Calculated properties

* layered hexagonal (held flat) AlN with Hf on 6.25% of the cation sites and compensating vacancies on 2.08% of the cation sites, clamped to the wurtzite phase's (0001) plane at +3% biaxial strain, one quasi-random Al44Hf3N48 cell: DFT (LDA) (remark: not checked against measurements) lattice constant a 3.216 Å, c 4.279 Å
* layered hexagonal (held flat) GaN with Sr on 12.5% of the cation sites and Sn on 12.5% of the cation sites, stress-free, one quasi-random Ga36Sr6Sn6N48 cell: DFT-r2SCAN (remark: not checked against measurements) lattice constant a 3.464 Å, c 4.872 Å
* Zn/Sn co-substituted wurtzite GaN with cation-site fractions of 25% Zn and 25% Sn, stress-free, one quasi-random Ga24Zn12Sn12N48 cell: r²SCAN+rVV10 (remark: not checked against measurements) lattice constant a 3.275 Å, c 5.318 Å
* wurtzite ZnO doped with Ce (4.17% of cation sites), charge-compensated by cation vacancies (4.17% of cation sites), stress-free, one quasi-random Zn44Ce2O48 cell: DFT-PBEsol (remark: not checked against measurements) lattice constant a 3.221 Å, c 5.243 Å
* Al-doped layered hexagonal ZnO with charge-compensating cation vacancies (Al on 8.33%, vacancies on 4.17% of cation sites), layers held flat, stress-free, one quasi-random Zn42Al4O48 cell: DFT-r2SCAN lattice constant a 3.405 Å, c 4.420 Å
* polar orthorhombic (Pca21) Hf0.25Zr0.75O2 with Y on 6.25% of the cation sites and compensating vacancies on 1.56% of the O sites, stress-free, one quasi-random Zr23Hf7Y2O63 cell: DFT-PBEsol lattice constant a 5.260 Å, cell length b 5.058 Å, c 5.091 Å
* perovskite-phase SrHfO3 with Sn occupying 4 of the Hf sites in 8 formula units, one quasi-random cell, stress-free, space group P-1, pseudocubic axes a ≤ b ≤ c: DFT-PBEsol (remark: not checked against measurements) a 4.052 Å, unit-cell dimension b 4.059 Å, lattice constant c 4.061 Å, formula unit volume Vfu 66.79 Å³, mean angle subtended at a shared anion by adjacent octahedral cations 156.8 degrees, largest deviation of α, β or γ from 90° 0.3 degrees
* rock-salt MgO with 2 Ga for Mg and 1 Mg vacancy in 16 formula units, lowest arrangement found, stress-free, space group I4/mmm, pseudocubic axes a ≤ b ≤ c: r²SCAN+rVV10 (remark: not checked against measurements) a 4.180 Å, unit-cell dimension b 4.180 Å, lattice constant c 4.192 Å, formula unit volume Vfu 18.31 Å³
* NaCl-type ZnS with Ca substituting 41.7% of the cations, stress-free, one quasi-random Zn28Ca20S48 cell: r²SCAN+rVV10 (remark: not checked against measurements) lattice constant a 5.414 Å
* perovskite LaLuO3, (111) film at +2% biaxial strain, space group P21/c, pseudocubic axes a ≤ b ≤ c: r²SCAN+rVV10 (remark: not checked against measurements) a 4.160 Å, unit-cell dimension b 4.160 Å, lattice constant c 4.211 Å, formula unit volume Vfu 72.78 Å³, mean angle subtended at a shared anion by adjacent octahedral cations 142.9 degrees, largest deviation of α, β or γ from 90° 2.0 degrees